Calculated properties

* CdS (P63mc), wurtzite structure, in shear on (10-10) along [-12-10], other stresses relaxed: RPBE (remark: not checked against measurements) engineering shear strain γ at the ideal shear strength 29.8 %
* CuAl$_2$ (copper dialuminide) (I4/mcm), C16, [001](110) shear, all other σ$_{ij}$ = 0: GGA-PBEsol (remark: not checked against measurements; in r2SCAN an instability sets in before the peak) engineering shear strain γ at the ideal shear strength 35 %